Calculated properties

* AlCV2 MAX phase [P63/mmc]: r2SCAN meta-GGA electronic density of states near the Fermi level (within about 0.4 eV) 0.524 states/eV per atom
* MoS3TaTe [P3m1], neutral V_Ta center, 24-atom supercell: optB88-vdW electronic density of states near the Fermi level (within about 0.4 eV) 0.380 states/eV per atom
* ordered In0.25Ga0.25Al0.5Sb [P222]: DFT (PBEsol) electronic density of states near the Fermi level (within about 0.4 eV) 0.377 states/eV per atom
* NW [P63/mmc], Bi_W center (site 1 of 2), with 6.25% bismuth: RPBE (remark: doubtful: differences from other cells or methods may come from unequal k-meshes, smearings or other settings) electronic density of states near the Fermi level (within about 0.4 eV) 0.377 states/eV per atom
* fluorite-type CoSi2, neutral Si_i center, 24-atom supercell: DFT (PBEsol) electronic density of states near the Fermi level (within about 0.4 eV) 0.223 states/eV per atom
* Ti2MnOs [Fm-3m]: DFT-LDA electronic density of states near the Fermi level (within about 0.4 eV) 0.736 states/eV per atom
* AlCLa3 [Pm-3m], Sn_Al center, substitution level 1/8: DFT (PBEsol) electronic density of states near the Fermi level (within about 0.4 eV) 0.742 states/eV per atom
* CGe5 [I-4m2], neutral H_i center, 30-atom supercell: PW91 electronic density of states near the Fermi level (within about 0.4 eV) 0.173 states/eV per atom